First-principles data

formula & symmetry & system & functional & remark & result \\
\hline
Ag2Mg7Cd4I18Br6 & P312 & - & r2SCAN+rVV10 & - & density 5.02 g/cm^3; decomposition energy (negative if stable) 40 meV atom⁻¹; cohesive energy (E$_{coh}$) 2.64 eV per atom \\
BaSr$_{3}$Ti$_{4}$O$_{12}$ & I4mm, tetragonal & - & r2SCAN & - & atomic volume 12 Å³/atom \\
Mg$_{4}$BeSi$_{10}$O$_{25}$ & P2/c, monoclinic & - & r2SCAN & - & atomic volume 14 Å³/atom \\
ZrNH & P21/m & - & r2SCAN & - & atomic volume 12 Å³/atom \\
ordered Hg$_{0.5}$Cd$_{0.5}$Te & I$\bar{4}$2d, tetragonal & temperature: 300, mass of: Hg, mass: 112.4 & Boltzmann equation in r2SCAN, with Hg's mass set to 112.4 & - & wave-like tunneling fraction of the lattice thermal conductivity at 300 K from the Boltzmann transport equation in r2SCAN with the mass of one element altered 9.55 %; four-phonon contribution to the total scattering rate of heat-carrying phonons at 300 K with one element's mass modified (BTE, r2SCAN) 36.4 %; κ-weighted median phonon MFP at 300 K with mass substitution on one element (Boltzmann transport, r2SCAN meta-GGA) 38.4 nm; lattice thermal conductivity along the a axis at 300 K from the Boltzmann transport equation in r2SCAN with the atomic mass of one element changed 1.21 W/m-K; κ$_{L}$ along b at 300 K (r2SCAN, phonon BTE, modified mass for one element) 1.21 W/m-K; c-axis lattice thermal conductivity at 300 K from the Boltzmann transport equation in r2SCAN with the atomic mass of one element altered 1.40 W/m-K \\
MnScAsO6 & P312 & temperature: 300 & r2SCAN+U & - & four-phonon scattering fraction for heat-carrying modes at 300 K from the Boltzmann transport equation with r2SCAN+U 3.0 %; phonon mean free path at 50% cumulative lattice thermal conductivity at 300 K (BTE, r2SCAN+U) 46.3 nm \\
InSbTe & Pnma & - & rev-vdW-DF2 & - & atomic volume 34 Å³/atom \\
LiIn4P3TeS & R3m & - & HSE06 & - & computed minimum direct band gap 1.13 eV \\
RuP$_{4}$ & P4$_{1}$2$_{1}$2, tetragonal & temperature: 600, grain: 50 & r2SCAN & - & lattice thermal conductivity along [001] at 600 K obtained by solving the BTE with r2SCAN force constants 7.25 W/m-K \\
Ta$_{2}$VB$_{3}$O$_{12}$ & I4$_{1}$/amd, tetragonal & - & harmonic phonons in HSE06 (as a correction to r2SCAN's) & - & HSE06 frequency of the softest zone-centre optic mode (negative when imaginary) 124 cm-1; maximum HSE06 phonon frequency at Γ (no NAC) 1189 cm-1; lowest phonon frequency at cell-doubling wavevectors (HSE06, negative if imaginary) 88 cm-1; wavenumber of the largest imaginary mode at the HSE06 level (written as negative, 0 if absent) 0 cm-1; maximum phonon frequency (HSE06) 1197 cm-1; average vibrational frequency calculated with the HSE06 hybrid functional 555 cm-1 \\
RuOCl$_{4}$ & I4, tetragonal & - & HSE06+D3 & - & total magnetic moment per atom 0.0 μB per atom \\
Hg$_{2}$Mo$_{2}$O$_{7}$ & P$\bar{1}$, triclinic & - & r2SCAN with independent particles and HSE06's gap, where absorption reaches 1 per μm & by direct transitions alone, 0.13 eV above the indirect gap & absorption onset (α = 1 μm⁻¹) 3.18 eV \\
cubic pyrochlore Bi$_{2}$Ti$_{2}$O$_{7}$ & - & - & r2SCAN with the gap of HSE06, with independent particles & - & film extinction coefficient at 248 nm 2.11; refractive index n of the film at 248 nm 2.64 \\
LiSc$_{3}$As$_{2}$TeS & R3m, rhombohedral & - & r2SCAN & - & computed band gap E$_{g}$ 0.0 eV \\
Ba$_{2}$Sr$_{4}$Ge$_{3}$N$_{4}$ & Ccce, orthorhombic & - & r2SCAN & - & ΔH$_{f}$ -0.7 eV per atom \\
Ca$_{3}$Y$_{2}$C$_{10}$ & C2/m, monoclinic & - & r2SCAN & - & photon-energy span of the optically clear window above the lowest-lying plasmon mode 2.21 eV; spectral bandwidth of optical hyperbolicity 0.00 eV; metric chroma (C*) 60; color coordinate L* 51; a* 33; b* 49 \\